First-principles data

crystal, space group, case, functional, remark, ω_max(Γ) [cm⁻¹]
BaSr2Te3, P-3m1, -, r2SCAN meta-GGA, without LO-TO splitting, 150
ordered HgSn₀.₅Si₀.₅As₂, I4̄, "(001) in-plane biaxial strain of +2%, no out-of-plane cell relaxation", SG4, without LO-TO splitting, 344
BiSnAu, F4̄3m, -, rev-vdW-DF2, without LO-TO splitting, 89
PbMg₂GePAs₃, P1, -, PET-OMAD-S (machine-learned potential), without LO-TO splitting, 350
SnCu₂Zr, P6₃/mmc, -, MACE-MPA-0 (machine-learned potential), without LO-TO splitting, 204
half-Heusler SnPtZr, -, "+3% [001] uniaxial strain, lateral dimensions fixed", GGA-PBEsol, without LO-TO splitting, 186
CoDySi, P4/nmm, -, PET-OMat-S (machine-learned potential), without LO-TO splitting, 360
SrAs, Immm, -, vdW-DF3-opt2, without LO-TO splitting, 239
Sn₂BaTl₂Te₄, C2/m, under uniaxial strain of -3% in the [010] direction, GGA-PBEsol, without LO-TO splitting, 148
Zn₂NiSr, R3m, cell parameters taken from SrNiCu₂, r2SCAN meta-GGA, without LO-TO splitting, 262
GaHgAsS, R3m, -, PET-MAD-S 1.6 (machine-learned potential), without LO-TO splitting, 314
GaPdRuHf, I4̄m2, -, PET-OMat-S (machine-learned potential), without LO-TO splitting, 186